DFT results

(0 1 0) In3Ga2P4As surface (#44), 6.1 Å thick layer / PBEsol / surface energy: 0.76 J/m2